Simulation summary

Formula  Space group  Case  Functional  Remark  Result
orthorhombic ordered Hf₀.₅Zr₀.₅Si  Pmc2₁, #26  -  PBE  -  density of states within about 0.4 eV of the Fermi level 0.289 states/eV per atom
trigonal C₃Ge₃HfSi₅  P3m1, #156  -  PBE  -  density of states within about 0.4 eV of the Fermi level 0.281 states/eV per atom
tetragonal O₆RuSr₂Ti  P4/mbm, #127  (001) in-plane biaxial strain of +2%  WC  -  density of states within about 0.4 eV of the Fermi level 0.304 states/eV per atom; spin polarisation near the Fermi level -28.08 %; largest spin moment on one atom 1.151 μB
orthorhombic HfN₄TaW₂  Pmm2, #25  ordered, space group Pmm2, 22% unlike pairs  rSCAN  -  density of states within about 0.4 eV of the Fermi level 0.262 states/eV per atom
hexagonal ordered W₀.₅Mo₀.₅N  P6̄m2, #187  ordered, space group P6̄m2, 25% unlike pairs  PBEsol  -  density of states within about 0.4 eV of the Fermi level 0.562 states/eV per atom
hexagonal Mn₂Th  P6₃/mmc, #194  ISPIN = 1  r²SCAN  -  density of states within about 0.4 eV of the Fermi level 1.788 states/eV per atom
FeB-type HfSi  Pnma  -  PBE  -  density of states within about 0.4 eV of the Fermi level 0.265 states/eV per atom
tetragonal Co₂NiRuSi₈  P4/mmm, #123  -  SCAN  -  density of states within about 0.4 eV of the Fermi level 0.327 states/eV per atom
Ni4AlAs3  P-6m2  -  r²SCAN  -  density of states within about 0.4 eV of the Fermi level 0.491 states/eV per atom
TiRuO4  Pmn21  -1.5% uniaxial strain along [001]  PBEsol  doubtful  density of states within about 0.4 eV of the Fermi level 0.429 states/eV per atom; spin polarisation near the Fermi level -4.86 %
trigonal Al₃B₅N₈  P3m1, #156  -  PBE+D3  -  density of states within about 0.4 eV of the Fermi level 0.174 states/eV per atom
monoclinic ordered Ta₀.₂₅Nb₀.₇₅Se₂  P2/m, #10  (100) in-plane biaxial strain of +1.5%  r²SCAN  -  density of states within about 0.4 eV of the Fermi level 0.629 states/eV per atom; energy relative to the unstrained cell 4.558 meV/atom; mean in-plane stress, positive in tension 2.175 GPa